Calculated properties

r²SCAN predicts that ScInN2 [R-3m] has an electron effective mass of 0.73 m₀.
rev-vdW-DF2 gives GeSb2STe3 [R3m] a formation energy from the elements of -0.16 eV atom⁻¹.
GGA-PBEsol gives PbSiGe2(11-20) surface [R3m, no. 160] (6.3 Å slab) a work function Φ of 4.75 eV.
GGA-PBE predicts that ordered Rb0.5Na0.5LiO(100) surface [Pmn21, no. 31] (3.4 Å slab) (remark: doubtful: it includes the strain energy of another functional's geometry) has a surface energy σ of 0.39 J/m².
PBE+D3 predicts that In2GaAs3(100) surface [Imm2, no. 44] (8.4 Å slab) (remark: doubtful: it includes the strain energy of another functional's geometry) has a surface energy σ of 0.63 J/m².
BLYP predicts that InAl2N3(11-20) surface [P3m1, no. 156] (9.8 Å slab) has a calculated energy gap of 1.15 eV.
B3LYP predicts that Gd3Sc4InO12 [P3m1, no. 156] (remark: doubtful: it includes the strain energy of another functional's geometry) has a formation energy referenced to the P-3m1 phases of GdScO3 and ScInO3 of 11.24 meV per atom.
GGA-PBE predicts that Zn substituting for Al (ZnAl) in InAlO3 [R32, no. 155] (sublattice concentration 1/8) has a M_tot per cell of 1 μB and a highest spin moment of any atom of 0.105 μB.